Computed values

CsTi2OTe2 (space group P4/mmm) by r²SCAN+rVV10 => ΔEf -1.72 eV/atom
K4CuAgAs2 (space group C2/m) by r²SCAN+rVV10 => cell volume per atom 28.0 Å³/atom
LaIn2Pb (space group P4/mmm) by r2SCAN => theoretical electronic band gap Eg with SOC included 0.00 eV
Pd13Sn2 (space group P-1) by r2SCAN => ΔEf -0.29 eV/atom
Tl5S2I (space group I4/mcm) by r²SCAN+rVV10 => shortest Tl–S bond length 2.95 angstrom, shortest Tl–I bond length 3.41 angstrom
Zn2VO3(PO4) (space group Cm) by r2SCAN => mean Bader effective charge QB of Zn 1.45 e, mean Bader effective charge QB of V 2.33 e, mean Bader effective charge QB of P 3.89 e, mean Bader effective charge QB of O -1.30 e
K2CrAs2 (space group Ibam) by r²SCAN+rVV10 => shortest Cr–As bond length 2.40 angstrom, shortest K–As bond length 3.34 angstrom
Mg4Sn5 (space group I4/mmm), Sn-119 Mossbauer data by r2SCAN => mean IS (vs. CaSnO3 or SnO2) 2.61 mm/s
NbAgZn2 (space group P4/mmm) by r2SCAN => Vzz(Zn) -1.71 ×10²¹ V/m², asymmetry parameter of the electric field gradient at Zn 0.00, absolute value of the nuclear quadrupole coupling constant of zinc 5.05 MHz, highest NQR transition frequency for Zn 1.51 MHz
Sn2BiAs (space group R-3m) by r²SCAN+rVV10 => bulk modulus K 62 GPa
Rh2In2Sn (space group P4/mbm) by r2SCAN => Sn 5s orbital occupancy per atom 1.3, centre of gravity of the occupied Sn 5s states with respect to the Fermi energy -8.00 eV, Sn 5p orbital occupancy per atom 2.3, centre of gravity of the occupied Sn 5p states with respect to the Fermi energy -4.04 eV
ThPo2Cl2 (space group C2/m) by r²SCAN+rVV10 => partial DOS of Th 6d states at EF per eV and Th atom 0.13, partial DOS of Th 5f states at EF per eV and Th atom 0.11, partial DOS of Po 6p states at EF per eV and Po atom 0.37, partial DOS of Cl 3p states at EF per eV and Cl atom 0.006